r2SCAN with HSE06 band edges predicts that chlorine on the sulfur site in Au<sub>3</sub>SbS<sub>3</sub> [#161] (in the growth that favours it most) has a defect formation energy with E<sub>F</sub> halfway between the VBM and CBM of 1.35 eV. r2SCAN with HSE06 band edges gives oxygen on the sulfur site in RhSnS [#14] (in the growth that favours it most) a defect formation energy with E<sub>F</sub> halfway between the VBM and CBM of 2.06 eV. r2SCAN with HSE06 band edges gives carbon on the nitrogen site in Ca<sub>2</sub>NF [#227] (in the growth that favours it most) (remark: further charges may be stable) a defect formation energy with E<sub>F</sub> halfway between the VBM and CBM of 2.03 eV. r2SCAN with HSE06 band edges predicts that lanthanum on the calcium site in antiperovskite Ca<sub>3</sub>BiN (in the growth that favours it most) has a defect formation energy with E<sub>F</sub> halfway between the VBM and CBM of -0.37 eV.